Simulation summary

Zr₃NiAgCuAl₃ (P-6) by vdW-DF-C09 => formation energy per atom -0.47 eV per atom
Si₅C₃ (R3m) by PBEsol => lowest zone-center optical phonon frequency (negative if imaginary) 81.65 cm⁻¹
ZrAu (P4/nmm) by r2SCAN+SOC => electronic density of states near the Fermi level (within about 0.2 eV) 0.511 states/eV per atom
RaPbSO₆ (P312) by PBEsol (remark: without LO-TO splitting) => highest phonon wavenumber at q = 0 (without LO–TO splitting) 691 cm⁻¹
ScPtF₆ (P-1) by r2SCAN+SOC => electronic density of states near the Fermi level (within about 0.2 eV) 0.545 states/eV per atom
LuPd₄In (F-43m), on the lattice of LuCu4In by SevenNet-0 (machine-learned potential) => lowest zone-center optical phonon frequency (negative if imaginary) -78.01 cm⁻¹
ZrFe₄Pd (F-43m) by PBEsol (remark: without LO-TO splitting) => highest phonon wavenumber at q = 0 (without LO–TO splitting) 366 cm⁻¹
LaYTl₂S₄ (P2/m) by LAK (remark: doubtful: it includes the strain energy of another functional's geometry) => formation energy per atom -1.82 eV per atom
orthorhombic LaScO3 (Pnma), +1.2% uniaxial strain along [010] by r²SCAN (remark: without LO-TO splitting) => highest phonon wavenumber at q = 0 (without LO–TO splitting) 666 cm⁻¹
ScAgS₂ (P3m1) by HSE06 => V/N 21.0 A^3/atom
Nb2NiAl8 (P4/mmm) by PBEsol+DMFT => theoretical energy gap 0.00 eV
ordered Cd₀.₂₅Hg₀.₇₅Se₀.₅Te₀.₅ (Cmm2) by r²SCAN => V/N 32.3 A^3/atom